[HISS] Ag1 Ga1 O4 Zn2 (#121), (100) surface plane, film 4.8 angstroms in thickness: electron affinity = 5.0 eV
[HSE] Ni2 Y3 Zn1 (#123), (101) surface plane, film 6.5 angstroms in thickness: density of states within about 0.2 eV of the Fermi level = 0.591 states/eV per atom
[DFT-LDA] MgZn3SSe3 (Cm), (010) surface, 6.0 Å film: electron affinity = 3.9 eV
[WC] YRhPO (P4/nmm): computed band gap = 0.0 eV
[PBEsol+SOC] Cl6 Cs1 K1 Na1 U1 (#216) (remark: doubtful: the gap is so narrow that the bands may be inverted): mean electron mass = 0.58 electron masses
[DFT-LDA] V13W3 (Amm2), Mo substituting for W (next to 12 V and 2 W), 1 in 6: density of states within about 0.4 eV of the Fermi level = 1.408 states/eV per atom
[CAM-B3LYP] K3 N1 O3 (#108), S atom occupying an O lattice site (SO) (6-fold site), 1 of 12 replaced (remark: doubtful): computed widest gap near the Fermi level = 4.832 eV
[GGA-PBEsol] B2 C2 Fe1 Mn3 (#6): net moment = 0.7 μB per atom
[DFT-LDA] Ca3Mg2Al (Cmmm), neutral Al vacancy, 36-atom cell, from the pure elements (remark: doubtful: it includes the strain energy of another functional's geometry): defect formation energy = 0.9 eV
[GGA-PBEsol] ScTe (P63/mmc), (11-20) surface, 6.1 Å film: work function = 3.4 eV
[r²SCAN] Pb2 S3 Se1 Sn2 (#99), (110) surface plane, film 5.9 angstroms in thickness: computed smallest direct gap = 1.890 eV
[r²SCAN] P2 Sb1 Sn4 (#166): volume = 25 Å³ per atom
[rVV10] Mo1 Se4 V1 (#51), Cl atom occupying a Se lattice site (Cl_Se) (next to 1 Mo and 2 V), Cl doping level: 6.25% (remark: doubtful): net spin moment of the cell = 0.799 μB
[HSE] Mg6AuGa (I4/mmm), (100) surface, 7.4 Å film: work function = 3.8 eV
[HSE] Fe1 K2 Na1 O3 (#67), As atom occupying an O lattice site (AsO) (next to 1 Fe), 1 of 12 replaced: substitution energy = 4.4 eV
[GGA-PBEsol] SnGe14Si (P3m1), N substituting for Ge (site 13 of 14), 1.79% N: computed gap between filled and empty levels = 0.000 eV
[r²SCAN] Cr1 Li1 O4 Rb1 (#159), F atom occupying an O lattice site (FO) (5-fold site), F doping level: 12.5%: net spin moment of the cell = 1 μB, largest spin moment on one atom = 0.839 μB
[GGA-PBEsol] Au1 Ni1 Pd2 (#123), (110) surface plane, film 5.9 angstroms in thickness: surface energy = 1.8 J/m²
[HSE] full-Heusler HfNi2Sn, (110) surface plane, film 8.8 angstroms in thickness: density of states within about 0.2 eV of the Fermi level = 0.458 states/eV per atom
[OFR2] As2 P2 Pd2 Sr1 (#71) (remark: doubtful: the cell and its end members may not have kept one structure): energy of mixing from SrPd2P4 and SrPd2As4 in the I4/mmm structure = 26.64 meV/atom
[BEEF-vdW] Ba1 Co2 Rh2 Sn4 Sr1 (#74) (remark: doubtful: it includes the strain energy of another functional's geometry): energy of formation = -0.4 eV per atom
[r²SCAN] Na1 S1 Se1 Y1 (#160), (11-20) surface plane, film 6.0 angstroms in thickness: surface energy = 0.9 J/m²
[r²SCAN] Ir2Si (Pnma), Bi substituting for Ir (site 1 of 2), 1 in 16: substitution energy = 3.8 eV
[r²SCAN+D3(BJ)-ATM] Au2 Sn3 (#167), Pt atom occupying an Au lattice site (PtAu), 1 of 12 replaced: substitution energy = -1.0 eV
[HSEsol] Pd3 Sn1 (#139): density of states within about 0.2 eV of the Fermi level = 0.266 states/eV per atom, mean Fermi velocity = 10.39 10⁵ m/s
[GGA-PBEsol] Mn3Fe4 (R3), Ni substituting for Fe (site 2 of 2), 1 in 20 (remark: doubtful): substitution energy = 0.1 eV
[r²SCAN+D3(BJ)] Br1 Mo3 S3 (#148), neutral vacant Mo site (VMo), 28-site supercell: density of states within about 0.4 eV of the Fermi level = 0.416 states/eV per atom
[r²SCAN] C1 Hf5 O2 Zr1 (#8): mean distance from Zr to its 3 nearest neighbours = 2.296 Å, mean distance from Hf to its 3 nearest neighbours = 2.273 Å
[vdW-DF2] Al2 In3 P3 Sb2 (#8), (010) surface plane, film 6.3 angstroms in thickness (remark: doubtful: it includes the strain energy of another functional's geometry): surface energy = 0.5 J/m²
[rev-vdW-DF2] Ag2 Mg4 Pd1 (#166), Cd atom occupying an Ag lattice site (CdAg), 1 of 8 replaced: density of states within about 0.4 eV of the Fermi level = 0.305 states/eV per atom
[GGA-PBEsol] Al1 Fe1 O4 (#109), (110) surface plane, film 8.7 angstroms in thickness (remark: not the ground state): electron affinity = 7.3 eV
[r²SCAN] Nb3Au (Pm-3n): energy of formation = -0.1 eV per atom